Calculated properties

formula & space group & case & method & remark & result \\
\hline
insertion reaction RhCl3 + SiH2 → Rh(SiH2Cl)Cl2 in the gas phase & - & - & ωB97M-V//ωB97X-D3(BJ) & this method missed its lab check on transition metals' reaction enthalpies; a ground state's spin is unsure & Δ$_{r}$H(298 K) -409.5 kJ/mol; Gibbs free energy of the products relative to the reactants at 100 °C and 1 bar -356.3 kJ/mol; Gibbs free energy of the products relative to the reactants at 200 °C and 1 bar -341.4 kJ/mol; Gibbs free energy of the products relative to the reactants at 300 °C and 1 bar -326.6 kJ/mol; Gibbs free energy of the products relative to the reactants at 400 °C and 1 bar -311.8 kJ/mol \\
tetragonal titanium monoaluminide & #123 & free-standing (001) nanofilm (thickness 0.61 nm), indices of the four-atom cell, 3 atomic layers, both faces Al-terminated, 300 K, current along [100] & PBEsol on rescaled r²SCAN geometries & not checked against measurements & ballistic conductance per unit width G/W 3.97 G₀/nm; area-specific ballistic conductance G$_{bal}$/A 0.507 ×10¹⁵ S/m²; ballistic conductance per unit area relative to bulk 0.567; (σ/τ)/(σ/τ)_bulk at equal constant τ 0.525 \\
formation of the RuO⁺/I⁻ ion pair in electron collisions with free RuOI molecules & - & - & r²SCAN-D4//ωB97X-D3(BJ) & not checked against measurements; a ground state's spin is unsure & thermochemical reaction threshold ΔE(0 K) 8.75 eV \\
IrO(acac)* → Ir(acac)* + O* on the Ir(111) surface & - & acac: acetylacetonate & r²SCAN+rVV10//rev-vdW-DF2 & the same calculation in rev-vdW-DF2 missed its lab check & activation energy from the adsorbed reactant 0.70 eV \\
gaseous RhF3⁻ & - & doublet, anion of: rhodium trifluoride & ωB97X-D3(BJ) & a ground state's spin is unsure & zero-point vibrational energy (ZPVE) 0.129 eV \\
low-density a-InGaZnO$_{4}$ (ρ = 5.24 g/cm³) & - & In atom (bonded to 6 O; to 5 O without the defect; 3.14 Å from the defect) at interstitial H (charge +1; as a hydroxyl; nearest metals In at 2.8 Å, Zn at 2.9 Å, In at 3.0 Å, Zn at 3.0 Å and In at 3.1 Å) & r2SCAN & not checked against measurements; a learned potential made the glass; includes a lasting rearrangement of the glass; without the cell's charged background, about 0.2 eV higher per unit of positive charge; with the core hole its sign may differ & ΔE$_{B}$(In 1s, initial state) with respect to the pristine-film In average -0.15 eV; ΔE$_{B}$(In 1s, initial state) with respect to the same site in the defect-free cell -0.17 eV \\
non-crystalline In–Ga–Zn oxide with [In]:[Ga]:[Zn] = 3:1:2 & - & O atom (bonded to 3 In; 3.57 Å from the defect) at an O vacancy holding one H (charge -1; as H on metal; the missing O was bonded to 2 In and 1 Ga; nearest metals In at 2.0 Å, In at 2.3 Å, Ga at 2.4 Å, Ga at 3.0 Å and Zn at 3.5 Å) & HSE06 on r²SCAN geometries & such values missed their lab check; a learned potential made the glass; metals trap two of the electrons, and in HSE06 such forms are almost never as stable as charge +1 & C_Q(¹⁷O) 6.12 MHz \\
surface-bound SiBr$_{4}$ on silicon-terminated tetragonal WSi$_{2}$(112) & - & - & rev-vdW-DF2 & this method missed its lab check & binding energy to the surface (negative if bound) -0.53 eV; formation energy relative to HBr(g), SiH$_{4}$(g) and H$_{2}$(g) -3.52 eV \\
diamond cubic Si & Fd-3m & Bi on Si's site next to interstitial H, in its lowest form at each charge & DD-r²SCAN & - & relaxation volume in charge state 0 16.9 Å^3; biaxial strain coefficient of the formation energy, (001) plane, tensile strain positive, charge state q = 0 -132 meV/%; minimum ∂E$_{form}$/∂ε over orientations, uniaxial tension along [110] with lateral relaxation, charge state 0 -69 meV/%; dE_f/dε for uniaxial stress ∥ [110] (ε > 0 in tension, q = 0, max. over orientations) -55 meV/% \\
gas-phase dissociation SiH3(nPr) → SiH2(nPr) + H & - & - & CCSD(T)//ωB97X-D3(BJ) & not checked against measurements & ΔE$_{diss}$(0 K) 3.93 eV \\
α-cristobalite SiO2(101) with 4.9 single silanols per nm² & - & etch step (*O)3SiF + HCl(g) → (*O)2SiClF + *OH (HCl breaking the Si-O back bond), 1.63 nm² cell & r²SCAN+rVV10 & - & r(Si-Cl) at the TS, bond formed 2.41 Å; r(O-H) at the TS, bond formed 1.02 Å; interatomic Cl-H distance in the activated complex (bond cleaved by the reaction) 1.88 Å; interatomic Si-O distance in the activated complex (bond cleaved by the reaction) 1.79 Å; ν$_{imag}$ of the transition state (lower bound) 74 cm-1 \\
gaseous bis(acetylacetonato)zinc (Zn(acac)2) & - & Zn atom (bonded to 4 O), isolated molecule & r²SCAN on r²SCAN+rVV10 geometries & - & ground-state Bader charge of Zn 1.37 e; Bader charge on core-ionised Zn, counting the hole's positive charge 1.98 e \\
gas-phase abstraction Pt(CH3)2(cod) + Cl → Pt(CH2)(CH3)(cod) + HCl & - & cod: 1,5-cyclooctadiene & ωB97M-V//ωB97X-D3(BJ) & this method missed its lab check on transition metals' reaction enthalpies & Δ$_{r}$H(298 K) -26.3 kJ/mol; Gibbs free energy of the products relative to the reactants at 100 °C and 1 bar -37.3 kJ/mol; Gibbs free energy of the products relative to the reactants at 200 °C and 1 bar -40.5 kJ/mol; Gibbs free energy of the products relative to the reactants at 300 °C and 1 bar -43.8 kJ/mol; Gibbs free energy of the products relative to the reactants at 400 °C and 1 bar -47.1 kJ/mol \\
single adsorbed Cu atom on Cu(111) with N coadsorbed at 0.25 ML & - & - & r²SCAN+rVV10 & the added element's arrangement is assumed & nearest-neighbor N distance at the saddle point of the minimum-barrier hop 1.86 Å; Δz from the clean surface's topmost atom, at the saddle point of the hop with the lowest activation energy 0.92 Å; q$_{Bader}$(TS), lowest-barrier hop 0.51 e; abs(μ$_{spin}$) on the adatom (Hirshfeld, easiest-hop saddle) 0.00 μB \\
amorphous In-Ga-Zn oxide (In:Ga:Zn = 5:1:3) & - & Ga atom (neighbours O at 1.89, 1.91, 2.00 and 2.03 Å; H at 1.73 Å; nearest metal In at 3.08 Å; 1.73 Å from the defect) at an O vacancy holding two H (charge +2; as one H on metal and a hydroxyl; the missing O was bonded to 3 In and 1 Ga; nearest metals Ga at 1.8 Å, In at 2.3 Å, In at 2.3 Å, In at 2.3 Å and In at 3.5 Å) & r2SCAN & not checked against measurements; a learned potential made the glass; without the cell's charged background, about 0.2 eV higher per unit of positive charge; with the core hole its sign may differ & ΔE$_{B}$(Ga 1s, initial state) with respect to the pristine-film Ga average 0.64 eV; ΔE$_{B}$(Ga 1s, initial state) with respect to the same site in the defect-free cell 0.58 eV \\
amorphous Al$_{2}$O$_{3}$ surface at a coverage of 7.2 F atoms per nm² & - & Cl atom (in BCl2; bonded to B; Cl-B 1.84 Å) of reacted BCl3 (split into BCl2 (on O) and Cl (on Al)), coverage 0.90 per nm² & HSE06 ΔSCF on r²SCAN+rVV10 geometries & not checked against measurements; one small patch, and a learned potential made the glass; the surface is metastable, as it has a lower form; other products may be lower & Cl 2p3/2 CLS vs. B-bonded Cl in gas-phase BCl$_{3}$ -0.85 eV \\
cubic cobalt disilicide & #225 & fluorite-type structure, in tension along [111], other stresses relaxed & RPBE & the same calculation in r2SCAN missed its lab check; in r2SCAN an instability sets in before the peak & ideal tensile strength (ITS, first local maximum in true stress) 31.0 GPa \\
cubic rhodium aluminide & #221 & $\mathrm{F_{i}}$ center, most stable site, F next to 2 Al & r2SCAN & rough, from a coarse k-mesh & defect relaxation volume 14.3 Å^3 \\
AB-type thermal ALD process for NiSi$_{2}$ (A = Ni(Me-amd)2, B = Si$_{2}$H$_{6}$) on NiSi$_{2}$(111) with Si termination & - & doses: 10 Pa for 2 s then 100 Pa for 10 s, with 5 s purges, Me-amd: N,N'-dimethylacetamidinate & a mean-field microkinetic model on rev-vdW-DF2 (worse than guessing on published processes) & this model missed its lab check; growth from the precursor alone may be false; the precursor already loosens a ligand as it lands; the model has no sink for the precursor's carbon, so any that stays limits growth; saturation is unsure, as dense layers rebuild the surface; unlimited, CVD-like growth from an endless supply of gas, with solid C favoured; the amount may depend on the film's assumed reach & net Ni deposition per ALD cycle at 300 °C 46 atoms/nm²; net Si deposition per ALD cycle at 300 °C 92 atoms/nm²; net Ni deposition per ALD cycle at 400 °C 60 atoms/nm²; net Si deposition per ALD cycle at 400 °C 120 atoms/nm² \\
[Ir(H$_{2}$O)$_{6}$]^3+ + NO$_{3}$^- <=> [Ir(NO$_{3}$)(H$_{2}$O)$_{5}$]^2+ + H$_{2}$O (aqueous) & - & ligand, in any protonation state: nitrate & ωB97M-V/SMD//B3LYP-D4 with no outer waters & this method missed its lab check; the method's mean absolute error on like measurements is 8.1 log units & log10 of the stability constant at 25 °C 5.5; ΔG°_rxn(25 °C) -31.4 kJ/mol \\
indium zinc oxide (amorphous, 2 In per 1 Zn) & - & In atom (bonded to 5 O; 3.50 Å from the defect) (the lower in coupling of 2 such) at interstitial H (charge -1; as H on metal; nearest metals Zn at 1.6 Å, Zn at 1.7 Å, In at 3.0 Å, Zn at 3.3 Å and In at 3.4 Å) & r2SCAN & such values missed their lab check, which had only other elements; a learned potential made the glass; usually not the lowest form at this charge & ¹¹⁵In quadrupole coupling C_Q (eQV_zz/h) 271 MHz; asymmetry parameter of the nuclear quadrupole interaction 0.83 \\
bare Mo(110) & - & MoO2Cl2 adsorbed on a full inhibitor layer of isopropanol (bound by iPrOH → C3H7O* + ½ H2; 3.9 per nm²), less one molecule per cell,, 1.54 nm² cell & optB88-vdW//r²SCAN+rVV10 & not checked against measurements; the inhibitors move aside, over an unknown barrier & adsorption energy for molecular (undissociated) adsorption, negative if favorable -4.09 eV \\
amorphous In-Ga-Zn oxide (In:Ga:Zn = 1:2:1) & - & H atom (neighbours Ga at 1.59 Å (which has 3 O), In at 1.97 Å (5 O); nearest O at 2.64 and 2.69 Å) at an O vacancy holding one H (charge 0; as H on metal; the missing O was bonded to 1 In and 2 Ga; nearest metals Ga at 1.9 Å, In at 2.1 Å, Ga at 2.6 Å, Zn at 2.7 Å and In at 3.3 Å) & LAK on r²SCAN geometries & not checked against measurements; a learned potential made the glass; this form is never the stable one in HSE06 & ¹H a$_{iso}$ 9.9 MHz; ¹H hyperfine coupling tensor principal component (smallest in magnitude) 7.2 MHz; intermediate-magnitude principal value of the ¹H hyperfine tensor 8.3 MHz; largest-magnitude principal value of the ¹H hyperfine tensor 14.0 MHz \\
cubic aluminium & #225 & Ti substituting for Al at the (111) coherent twin boundary & PBEsol on rescaled r²SCAN geometries (VASP) & not checked against measurements; the reference site may not be converged & E$_{seg}$ at the site nearest the fault plane, negative for binding -0.006 eV \\
an isolated pair of neutral Na and Pd atoms & - & lowest electronic state found, classical scattering by the repulsive part of the potential, by centre-of-mass energy & scalar-relativistic MP2 & not checked against measurements; less sure, as one determinant describes the pair poorly & cross section for momentum transfer at an energy of 300 eV 2.02 Å²; cross section for momentum transfer at an energy of 1000 eV 1.00 Å²; cross section for momentum transfer at an energy of 3000 eV 0.474 Å² \\
gaseous Ir(chd) & - & name: (1,3-cyclohexadiene)iridium & ωB97M-V without VV10//ωB97X-D3(BJ) & not checked against measurements & rotationally averaged electronic polarisability in the static limit 17.7 Å^3 \\
free-standing 2H-WS$_{2}$ monolayer with an adsorbed P atom & - & - & HSE06 & the same atoms are lower as another defect; such sites, shapes and spins missed their lab check & height of the P atom above the outermost atomic plane (q = 0) 2.02 Å; Bader partial charge on the P atom, cell charge 0 0.28 e; N_↑ − N_↓ (q = -1) 0.0 μB; nearest-neighbour P–S distance in charge state -1 1.95 Å; height of the P atom above the outermost atomic plane (q = -1) 1.99 Å; Bader partial charge on the P atom, cell charge -1 0.16 e \\
orthorhombic nickel monosilicide & #62 & free-standing (100) nanofilm (thickness 0.77 nm), 12 atomic layers, both faces Si-terminated and cut 0.87 Å above the next Ni layer, 300 K, current along [001] & PBEsol on rescaled r²SCAN geometries & not checked against measurements & ballistic electrical conductance per unit width with a rigid -0.2 eV shift of the Fermi level 5.22 G₀/nm; ballistic electrical conductance per unit width with a rigid -0.1 eV shift of the Fermi level 4.82 G₀/nm; ballistic electrical conductance per unit width with a rigid +0.1 eV shift of the Fermi level 4.13 G₀/nm; ballistic electrical conductance per unit width with a rigid +0.2 eV shift of the Fermi level 4.46 G₀/nm \\
gaseous V(NEtMe)3 & - & name: tris(ethylmethylamido)vanadium & PBE0-D3(BJ)//ωB97X-D3(BJ) & the singlet is spin-contaminated, so the true gap is probably about twice this & ΔE$_{elec}$(singlet − triplet) 0.45 eV \\
gas-phase ion-pair formation e⁻ + Hf(NMe2)(OH)2 → Hf(NMe2)(OH)⁺ + OH⁻ + e⁻ & - & - & CCSD(T)//ωB97X-D3(BJ) & not checked against measurements & thermochemical reaction threshold ΔE(0 K) 9.84 eV \\
the reaction NHNH* → 2 NH* on Mo/N-terminated β-Mo2N(001) & - & - & r²SCAN+rVV10//rev-vdW-DF2 & the same calculation in rev-vdW-DF2 missed its lab check & activation energy from the adsorbed reactant 1.23 eV; transition-state energy referenced to the vapour-phase reactant -2.58 eV \\
formation of the GeHFCl⁺/F⁻ ion pair in electron collisions with free GeHF$_{2}$Cl molecules & - & - & ωB97M-V//ωB97X-D3(BJ) & not checked against measurements & thermochemical reaction threshold ΔE(0 K) 10.50 eV \\